amorphous HfO2 with 6.7 OH per nm², reaction O-H* + InMe3 → O-InMe2* + CH4 (InMe3 = trimethylindium) at a full inhibitor layer of butanethiol (bound by BuSH + OH* → C4H9S* + H2O; 3.3 per nm²), 1.19 nm² cell, gas at 10 Pa | transition-state theory on rev-vdW-DF2//r²SCAN+rVV10 (remark: not checked against measurements; one patch of a glass that a learned potential made; with estimated vibrations) | Arrhenius activation energy of the reaction from the adsorbed state (250 °C) 0.63 eV | log10 of the rate constant of the reaction from the adsorbed state in s⁻¹ (250 °C) 7.1 | log10 of the reverse rate constant in s⁻¹ (250 °C) -6.0 | Arrhenius activation energy of desorption of the gaseous product (250 °C) 0.03 eV | log10 of the rate constant of desorption of the gaseous product in s⁻¹ (250 °C) 12.6 | log10 of the reaction probability per collision (250 °C) -4.6